First-principles data

We ran r2SCAN+D3(BJ) on a freestanding sheet of IScTe (space group #156) (1-layer) (remark: doubtful) and found that its CBM depth below vacuum is 3.60 eV.

When a Fe dopant on a Co site (site 1 of 4) in Co₃Pd₂ (space group #187) (doped with 16.7% iron) is calculated with HSE03, the near-Fermi-level density of states (DOS, window half-width ≈ 0.4 eV) is 0.429 states/eV per atom, the spin polarization near EF is -44.93 %, the total spin moment ms of the cell is 14.22 μB and the largest local spin magnetic moment μ_spin is 3.196 μB.

We ran r2SCAN+rVV10 on As₂Ni₈Sn (space group #2) and found that its computed band gap is 0.00 eV.

When a S dopant on an O site in delafossite silver aluminate (space group #166) (sublattice concentration 1/26) is calculated with r2SCAN+D4 (remark: doubtful: the cell isn't fully relaxed), the substitution energy E_sub is 3.94 eV.

We ran HSE on a Ge dopant on a Si site in GdMnSi (space group #129) (sublattice concentration 1/8) and found that its near-Fermi-level density of states (DOS, window half-width ≈ 0.4 eV) is 0.458 states/eV per atom, its spin polarization near EF is -21.24 %, its total spin moment ms of the cell is 91.18 μB and its largest local spin magnetic moment μ_spin is 7.331 μB.

We ran r²SCAN on a neutral As-on-Ga antisite (site 2 of 3) in ordered Ga₀.₃₇₅Al₀.₆₂₅As (space group #6) (relative to the pure elements, supercell of 64 atoms) and found that its E_f is 2.41 eV.

When a neutral C vacancy (site 2 of 4) in HfTa5C6 (space group P4/mmm) (48-atom cell) is calculated with GGA-PBEsol, the near-Fermi-level density of states (DOS, window half-width ≈ 0.4 eV) is 0.304 states/eV per atom.

When Ga₂ScY₂ (space group #127) is calculated with HSE, the near-Fermi-level density of states (DOS, window half-width ≈ 0.4 eV) is 0.649 states/eV per atom.

We ran HISS on a freestanding sheet of copper aluminum ditelluride (space group #6) (number of layers: 2) and found that its computed band gap is 2.15 eV. When bulk CuAlTe2 (I-42d) is measured, the band gap is 2.06 eV (approximate).

When the (110) surface of Ag4Cu (space group P4/mmm) (6.1 Å film) is calculated with r²SCAN, the work function is 4.35 eV.

When an As dopant on a P site in B₂Nb₅P (space group #69) (sublattice concentration 1/4) is calculated with r2SCAN+D3(BJ)-ATM+SOC, the near-Fermi-level density of states (DOS, window half-width ≈ 0.4 eV) is 0.265 states/eV per atom.

When a (110) slab of ordered Ta₂W₀.₅Mo₀.₅ (thickness ~9 Å, Cr replacing the outermost W atoms) is calculated with HSE, the computed band gap is 0.00 eV.